Computed values

| crystal | space group | system | theory | remark | result | measured |
|---|---|---|---|---|---|---|
| Ca$_{3}$NSb | Pm$\bar{3}$m, No. 221 | under uniaxial strain of +2.4% in the [001] direction | PBEsol | - | calculated minimum direct band gap 0.267 eV | - |
| HfTiCN | P3m1 | on the lattice of HfMoCN | PBEsol | - | basal-plane resistivity scaling figure of merit (ρ$_{0λ}$) 11.51 10⁻¹⁶ Ω m²; product of resistivity and electron mean free path along the c direction 8.054 10⁻¹⁶ Ω m² | - |
| BAlN$_{2}$ | Pmc2$_{1}$, No. 26 | - | LDA | - | electron band mass 0.70 m_e | - |
| β-CoAl | - | - | r2SCAN | - | electron-phonon coupling parameter 0.056; electron mean free path at 300 K 85.50 nm | - |
| ordered Ga$_{0.5}$Al$_{0.5}$N | R$\bar{3}$m, No. 166 | under biaxial strain of +1% in the (11$\bar{2}$0) plane | PBEsol | - | isotropic shear modulus μ (Hill approximation) 167.2 GPa; Hill Young's modulus E$_{H}$ 404.2 GPa; energy difference ΔE with respect to the unstrained lattice 3.067 meV per atom; mean in-plane stress (negative in compression) 5.927 GPa; VRH Poisson's ratio 0.209 | - |
| zirconium vanadium tungsten carbide (ZrVWC$_{2}$) | R3m, No. 160 | - | PET-OMat-S (machine-learned potential) | - | elastic constant C$_{44}$ 103.9 GPa; VRH Poisson's ratio 0.275; longitudinal sound velocity v$_{l}$ (polycrystalline) 6.293 km s⁻¹; S-wave velocity of the polycrystalline material 3.504 km s⁻¹; Debye temperature Θ$_{D}$ from the average sound velocity 503.4 K | - |
| α-Ti | - | - | PBEsol | - | Debye temperature Θ$_{D}$ from the average sound velocity 401.8 K | Debye temperature 426 K (α, hcp) |
| γ-TiCu | - | under biaxial strain of +1% in the (001) plane | LDA | - | D(E) averaged from about 0.2 eV below to about 0.2 eV above E$_{F}$ 0.611 states/eV per atom; avg. Fermi velocity v$_{F}$ 3.856 10⁵ m/s | - |
| ordered CuBr$_{0.25}$Cl$_{0.75}$ | P$\bar{4}$3m, No. 215 | - | PBE+SOC | doubtful: it includes the strain energy of another functional's geometry | formation energy from the elements -0.43 eV per atom | - |
| bct Sn | I4/mmm, No. 139 | - | PBEsol | - | D(E) averaged from about 0.2 eV below to about 0.2 eV above E$_{F}$ 0.531 states/eV per atom; avg. Fermi velocity v$_{F}$ 15.46 10⁵ m/s; Drude plasma energy ħω_p averaged over directions 11.46 eV; intraband plasma frequency ω$_{p}$ (E ∥ ab) 11.71 eV; c-axis Drude plasma frequency 10.94 eV; orientation-averaged ρλ product 5.954 10⁻¹⁶ Ω m² | - |
| antiperovskite K$_{3}$OI | - | - | MACE-MPA-0 (machine-learned potential) | - | bulk modulus B$_{0}$ 18 GPa | - |
| magnesium zinc oxide (MgZn$_{2}$O$_{3}$) | I4/mmm, No. 139 | under uniaxial strain of -2.25% in the [001] direction | PET-OMat-S (machine-learned potential) | - | mean phonon thermal conductivity κ$_{ph}$ at a temperature of 300 K 8.438 W m-1 K-1; lattice thermal conductivity perpendicular to the c axis at 300 K 8.595 W m-1 K-1; Tr(κ$_{L}$)/3 at 300 K with zero isotopic mass variance 8.516 W m-1 K-1 | - |